Calculated properties

* NH2/NH-terminated amorphous Si3N4 (4.3 NH2/nm², 4.3 NH/nm²), reaction [C4H7O2]* + Ru(EtCp)2 → EtCp* + [C4H7O2]Ru(EtCp) (Ru(EtCp)2 = bis(ethylcyclopentadienyl)ruthenium) at a full inhibitor layer of butanoic acid (bound by nPrCOOH + NH2* → C4H7O2* + NH3; 4.3 per nm²), less one molecule per cell,, 1.16 nm² cell, gas at 10 Pa: transition-state theory on r²SCAN+rVV10 (remark: not checked against measurements; from a constrained structure, not a true saddle; its edge-sharing tetrahedra may be unusually reactive; one patch of a glass that a learned potential made; the final products' energy is unknown; the slab has a lower form; with estimated vibrations) lg(r_net / s⁻¹) per site, competing pathways excluded, T = 150 °C -56.0, lg(r_net / s⁻¹) per site, competing pathways excluded, T = 250 °C -45.6, lg(r_net / s⁻¹) per site, competing pathways excluded, T = 350 °C -38.5